Calculated properties

formula & system & functional & remark & result \\
\hline
Si$_{36}$N$_{22}$C$_{28}$H$_{54}$ model of a-SiCN:H at 39 at% H & reaction Si-C + CH3OH → Si-OCH3 + H-C of one molecule with one Si-C bond, one bond chosen as representative, 1.87 Å long, coordination 1 N + 3 C at the attacked Si and 2 H + 2 Si at the leaving C, angles to the bond at that C 105°, 113°, 117° & r2SCAN+rVV10 & the glass is a bond-switching model & change in zero-point energy on forming the prereaction complex from the gas-phase molecule and the empty glass 0.03 eV; zero-point correction to E$_{TS}$, with the free gas and the empty glass as reference -0.07 eV; ZPE(products) − ZPE(free reactant molecule) − ZPE(empty glass) 0.12 eV \\
silicon-rich amorphous SiN:H containing 13 at.% hydrogen (modeled as Si$_{52}$N$_{56}$H$_{16}$) & reaction Si-N + H2 → Si-H + H-N of one molecule with one Si-N bond, at one 1.79 Å bond picked as typical, with the attacked Si bonded to 1 H, 2 N and 1 Si, and the leaving N to 3 Si at angles of 108° and 115° to the bond & r2SCAN+rVV10 & the glass is a bond-switching model & change in zero-point energy on forming the prereaction complex from the gas-phase molecule and the empty glass 0.13 eV; ZPE(products) − ZPE(free reactant molecule) − ZPE(empty glass) 0.26 eV \\
non-crystalline HfAl$_{2}$O$_{5}$ & reaction Al-O + H2O → Al-OH + H-O of one molecule with one Al-O bond, at one typical 1.77 Å bond of the attacked AlO4 unit, leaving O shared by 2 Al and 1 Hf, its other bonds at 113° and 142° to this one & r2SCAN+rVV10 & a learned potential made the glass; other bonds change too & change in zero-point energy on forming the prereaction complex from the gas-phase molecule and the empty glass 0.13 eV \\
amorphous SiOₓ with x = 1.5 (modelled as Si44O66) & reaction Si-Si + NH3 → Si-NH2 + H-Si of one molecule with one Si-Si bond, at one 2.34 Å bond picked as typical, with the attacked Si bonded to 2 O and 2 Si, and the leaving Si to 4 Si at angles of 96°, 97° and 104° to the bond & r2SCAN+rVV10 & the glass is a bond-switching model; other bonds change too & change in zero-point energy on forming the prereaction complex from the gas-phase molecule and the empty glass 0.15 eV \\
non-crystalline TiO$_{2}$ & reaction Ti-O + NH3 → Ti-NH2 + H-O of one molecule with one Ti-O bond, attack on Ti bonded to 6 O, cleaving one typical 2.02 Å bond to O that links 3 Ti, at 109° and 129° to that bond & r2SCAN+rVV10 & a learned potential made the glass; other bonds change too & change in zero-point energy on forming the prereaction complex from the gas-phase molecule and the empty glass 0.19 eV \\
non-crystalline MgSiO$_{3}$ & reaction Si-O + NH3 → Si-NH2 + H-O of one molecule with one Si-O bond, at one 1.56 Å bond picked for a low transition state and for a low product, with the attacked Si bonded to 4 O, and the leaving O to 1 Si and 1 Mg at an angle of 135° to the bond & r2SCAN+rVV10 & a learned potential made the glass; other bonds change too & change in zero-point energy on forming the prereaction complex from the gas-phase molecule and the empty glass 0.13 eV \\
SiO$_{2}$ glass with six Si atoms per OH group (represented by Si$_{36}$O$_{75}$H$_{6}$) & reaction Si-OH + H2O → Si-OH + H2O of one molecule with one Si-OH bond, one representative site: d(Si–O) = 1.62 Å, ∠Si–O–H = 118°, attacked Si neighbors 4 O, leaving O neighbors 1 H + 1 Si & r2SCAN+rVV10 & the glass is a bond-switching model & change in zero-point energy on forming the prereaction complex from the gas-phase molecule and the empty glass 0.13 eV \\
BPSG with an atomic ratio B:P:Si = 3:2:14 (modeled as Si$_{28}$B$_{6}$P$_{4}$O$_{75}$) & reaction B-O + HCl → B-Cl + H-O of one molecule with one B-O bond, one representative 1.38 Å B–O bond in a 142° B–O–P linkage, with 3 O ligands on the attacked B and 1 B and 1 P on the leaving O & r2SCAN+rVV10 & the glass is a bond-switching model & change in zero-point energy on forming the prereaction complex from the gas-phase molecule and the empty glass 0.06 eV; zero-point correction to E$_{TS}$, with the free gas and the empty glass as reference 0.03 eV; ZPE(products) − ZPE(free reactant molecule) − ZPE(empty glass) 0.14 eV \\
methylated silica glass (SiCOH) with three Si atoms for every two methyl groups (simulation cell Si$_{27}$C$_{18}$O$_{45}$H$_{54}$) & reaction Si-CH3 + HF → Si-F + CH4 of one molecule with one Si-CH3 bond, one bond chosen as representative, 1.83 Å long, coordination 3 O + 1 C at the attacked Si and 3 H + 1 Si at the leaving C, angles to the bond at that C 108°, 111°, 113° & r2SCAN+rVV10 & the glass is a bond-switching model & change in zero-point energy on forming the prereaction complex from the gas-phase molecule and the empty glass 0.07 eV; zero-point correction to E$_{TS}$, with the free gas and the empty glass as reference -0.03 eV; ΔZPE of reaction (free gas + empty glass → reacted glass + gas-phase by-product) 0.04 eV \\
OSG (SiCOH) with one methyl group per Si atom (modeled as Si$_{22}$C$_{22}$O$_{33}$H$_{66}$) & reaction Si-CH3 + H2 → Si-H + CH4 of one molecule with one Si-CH3 bond, scissile bond of 1.86 Å chosen to give a low-energy transition structure, attacked Si center bearing 2 O and 2 C, departing C bearing 3 H and 1 Si, angled 110°, 111° and 112° from that bond & r2SCAN+rVV10 & the glass is a bond-switching model & change in zero-point energy on forming the prereaction complex from the gas-phase molecule and the empty glass 0.06 eV; ΔZPE of reaction (free gas + empty glass → reacted glass + gas-phase by-product) 0.18 eV \\
C$_{96}$H$_{54}$ model of a-C:H at 36 at% H & reaction C=C + H2O → C(OH)-CH of one molecule with one C=C bond, at one 1.34 Å bond picked as typical, with the attacked C bonded to 1 H and 2 C, and the double bond's other C to 3 C at angles of 117° and 126° to the bond & r2SCAN+rVV10 & the glass is a bond-switching model & change in zero-point energy on forming the prereaction complex from the gas-phase molecule and the empty glass 0.09 eV; zero-point correction to E$_{TS}$, with the free gas and the empty glass as reference -0.01 eV; ZPE(products) − ZPE(free reactant molecule) − ZPE(empty glass) 0.19 eV \\
hydrogenated amorphous silicon, with 10% H (modelled as H12Si108) & reaction Si-H + HF → Si-F + H2 of one molecule with one Si-H bond, at one 1.5 Å bond picked as typical, with the attacked Si bonded to H at 1.50, Si at 2.30, Si at 2.30 and Si at 2.36 Å, and the leaving H to 1 Si & r2SCAN+rVV10 & a learned potential made the glass; some cells of the glass have a lower form & change in zero-point energy on forming the prereaction complex from the gas-phase molecule and the empty glass 0.03 eV; zero-point correction to E$_{TS}$, with the free gas and the empty glass as reference -0.04 eV; ΔZPE of reaction (free gas + empty glass → reacted glass + gas-phase by-product) -0.12 eV \\